First-principles data

* Sr2IrRhIn4 (No. 38): DFT (LDA) D(E) averaged from about 0.2 eV below to about 0.2 eV above EF 0.545 states/eV per atom
* Ti2CN (No. 141): HISS D(E) averaged from about 0.2 eV below to about 0.2 eV above EF 0.222 states/eV per atom
* VWSi2C4 (No. 156): DFT (LDA) D(E) averaged from about 0.2 eV below to about 0.2 eV above EF 0.338 states/eV per atom
* Ca2PtNiGe2 (No. 115): r2SCAN+rVV10 D(E) averaged from about 0.2 eV below to about 0.2 eV above EF 0.671 states/eV per atom
* MgAu2AgAl2 (No. 164): DFT (LDA) D(E) averaged from about 0.2 eV below to about 0.2 eV above EF 0.228 states/eV per atom
* MgMoRh2 (No. 123): HSE12s D(E) averaged from about 0.2 eV below to about 0.2 eV above EF 0.489 states/eV per atom
* W2Mo4RuAg (No. 47): DFT-r2SCAN D(E) averaged from about 0.2 eV below to about 0.2 eV above EF 1.030 states/eV per atom
* ZrTiPd (P4/nmm), +1.6% biaxial strain in the (001) plane, other dimensions held: DFT-r2SCAN D(E) averaged from about 0.2 eV below to about 0.2 eV above EF 0.787 states/eV per atom, total energy per atom referenced to zero strain 8.127 meV/atom, average in-plane normal stress (+ tensile, − compressive) 4.471 GPa
* Ba2Pb2P2O (I4/mmm): DFT (LDA) D(E) averaged from about 0.2 eV below to about 0.2 eV above EF 0.165 states/eV per atom
* NbAu (No. 51), same cell size and shape as NbPt: DFT (LDA) D(E) averaged from about 0.2 eV below to about 0.2 eV above EF 0.691 states/eV per atom
* In3Ga (No. 221): rSCAN D(E) averaged from about 0.2 eV below to about 0.2 eV above EF 0.451 states/eV per atom
* RuNiAgAl2 (I4mm), +1.5% biaxial strain in the (001) plane: v2-sregTM D(E) averaged from about 0.2 eV below to about 0.2 eV above EF 0.401 states/eV per atom
* Ga3AlP2Sb2 (No. 156): optPBE-vdW D(E) averaged from about 0.2 eV below to about 0.2 eV above EF 0.053 states/eV per atom
* Au3In (No. 123): vdW-DF-cx D(E) averaged from about 0.2 eV below to about 0.2 eV above EF 0.368 states/eV per atom, avg. Fermi velocity vF 10.01 10⁵ m/s
* TiSnTaSe6 (No. 156), biaxially strained by -1% in the (10-10) plane: rev-vdW-DF2 D(E) averaged from about 0.2 eV below to about 0.2 eV above EF 0.359 states/eV per atom
* SrCo2GeP (No. 107): OFR2 D(E) averaged from about 0.2 eV below to about 0.2 eV above EF 0.525 states/eV per atom
* SnPbGe4 (No. 44): r2SCAN+SOC D(E) averaged from about 0.2 eV below to about 0.2 eV above EF 0.122 states/eV per atom
* EuAuGe (No. 187): M06-SX (remark: doubtful) D(E) averaged from about 0.2 eV below to about 0.2 eV above EF 0.178 states/eV per atom
* La2ZnGa (No. 123): DFT-HSE06 D(E) averaged from about 0.2 eV below to about 0.2 eV above EF 0.738 states/eV per atom, avg. Fermi velocity vF 3.229 10⁵ m/s
* Hf3GeSn2 (No. 156): optB88-vdW D(E) averaged from about 0.2 eV below to about 0.2 eV above EF 0.593 states/eV per atom
* TiNbVBi (No. 139), biaxially strained by +0.5% in the (100) plane: DFT (LDA) D(E) averaged from about 0.2 eV below to about 0.2 eV above EF 0.811 states/eV per atom
* Au2B (No. 194), same cell size and shape as Pt2B: DFT-r2SCAN D(E) averaged from about 0.2 eV below to about 0.2 eV above EF 0.296 states/eV per atom, ħω_p (directional average) 7.587 eV, free-carrier plasma energy in the ab plane 6.846 eV, c-axis unscreened plasma energy 8.883 eV, directionally averaged resistivity–mean free path product 9.013 10⁻¹⁶ Ω m², product of resistivity and electron mean free path in the ab plane 9.856 10⁻¹⁶ Ω m²
* CsCl-type LiPd, +3% (111) biaxial strain, out-of-plane dimension fixed: TPSS D(E) averaged from about 0.2 eV below to about 0.2 eV above EF 0.351 states/eV per atom, avg. Fermi velocity vF 7.481 10⁵ m/s, total energy per atom referenced to zero strain 10.80 meV/atom, average in-plane normal stress (+ tensile, − compressive) 5.127 GPa
* VPd2Au (P4/mmm): BLYP D(E) averaged from about 0.2 eV below to about 0.2 eV above EF 0.934 states/eV per atom, avg. Fermi velocity vF 3.836 10⁵ m/s